Compound; Symmetry; Case; Theory; Result
VPt3 (111) surface; Pm-3m, no. 221; thickness t = 6.8 Å; LDA (VWN); "near-Fermi-level density of states (DOS, window half-width ≈ 0.2 eV) 1.291 states/eV per atom; electron spin polarization in an energy window around E_F 46.39 %; highest spin magnetic moment among all atomic sites 1.151 μ_B"
bcc In; -; -; optB88-vdW; "near-Fermi-level density of states (DOS, window half-width ≈ 0.2 eV) 0.483 states/eV per atom; average v_F 13.90 10⁵ m/s"
MgLuLi2 (110) surface; Fm-3m, no. 225; thickness t = 12.5 Å; DFT-PBE; near-Fermi-level density of states (DOS, window half-width ≈ 0.2 eV) 1.046 states/eV per atom
LiTlGe (10-10) surface; P63mc, no. 186; thickness t = 15.6 Å; DFT-PBEsol; near-Fermi-level density of states (DOS, window half-width ≈ 0.2 eV) 0.207 states/eV per atom